crystal  symmetry  system  experiment  method  remark  result
(NH<sub>4</sub>)<sub>8</sub>(TeBr<sub>6</sub>)<sub>3</sub>(TeIBr<sub>5</sub>)  No. 99  -  -  HSE06+D3  -  formation energy -0.5 eV/atom
Cu<sub>8</sub>InSn<sub>3</sub>S<sub>12</sub>  No. 1  -  -  B3LYP  -  volume 21 Å³/atom
γ-TiAl  -  -  TiAl (L1_0, P4/mmm): cohesive energy = 4.51 eV per atom; TiAl (γ, P4/mmm): density = 3.7 g/cm³  r²SCAN+rVV10  -  density 3.89 g/cm³; energy above competing phases -22 meV/atom; cohesive energy 4.77 eV/atom; states at Fermi level 0.76 per eV per atom
Gd<sub>5</sub>Bi<sub>3</sub>  No. 193  -  -  r²SCAN+rVV10  -  theoretical band gap 0.0 eV
Y<sub>7</sub>Rh<sub>3</sub>(10-10)  No. 186  -  -  r2SCAN meta-GGA  on (10−10), next to Rh and Y  energy of H2's fragments side by side in r2SCAN -1.52 eV
Hf<sub>2</sub>TiO<sub>6</sub>(31-1)  No. 14  -  -  r²SCAN+rVV10  -  surface energy 1.3 J/m2
chalcopyrite CuInS2  I-42d  (110) surface  -  r²SCAN+rVV10  -  surface energy 0.7 J/m2
La4ZrN4  P-3m1  -  -  r2SCAN meta-GGA  -  shear modulus 26 GPa; Young's modulus 70 GPa
Ge<sub>8</sub>Si<sub>15</sub>CS<sub>48</sub>  No. 1  -  -  r²SCANh  -  volume 22 Å³/atom
LiLaW2O8  P-1  -  -  r2SCAN meta-GGA  -  bulk modulus 78 GPa
LiAg<sub>3</sub>O<sub>2</sub>  No. 72  -  -  r2SCAN meta-GGA  -  magnetic moment 0.0 μB/atom
Sr3WO6  R-3  -  -  r²SCAN+rVV10  -  shear modulus 34 GPa; Young's modulus 92 GPa